HfO₂(001) (monoclinic, hydroxylated, bridging OH at 7.6 nm⁻²), O atom (bonded to H and C; donating an H bond to O) of intact adsorbed acetic acid, coverage = 0.95/nm2 / r²SCAN on r²SCAN+rVV10 geometries (remark: at best metastable, as a reacted form is lower) / ground-state partial charge on O from Bader analysis -1.23 e / Bader atomic charge q(O) in the core-hole final state, hole charge counted -0.71 e / screening electrons gained by the adsorbate with the core hole (Bader count, which overstates charge transfer) 0.16